1. fergusonite yttrium niobate: r2SCAN (remark: without LO-TO splitting) top optical phonon 811 cm⁻¹ [measured: highest zone-centre phonon = 832 cm⁻¹ (M fergusonite (monoclinic), Raman-active modes only, Raman spectroscopy)]
2. DyRe2 (space group P63/mmc): r2SCAN resistivity at 300 K 53.1 μΩ cm